Calculated properties

Task: estimate the r2SCAN ΔSCF result for an Al atom (bonded to 4 O at 1.72 to 1.83 Å; 5.0 Å into the amorphous Al2O3 from the electrode's outer plane) in a stack of amorphous Al2O3 layer between (110)-oriented molybdenum electrodes with an additional 6.2 oxygen atoms per square nanometre (remark: atoms' shifts narrowly missed their lab check; one small model of the interface; the stack has a lower, rebuilt form; the shift's zero is unsure by a few tenths of an eV; the frozen core made Al's shifts 12% off in test molecules).
Answer: core-level shift (CLS) of Al 2p from its mean binding energy in amorphous Al2O3 between 3 and 5.5 Å from the metal -0.17 eV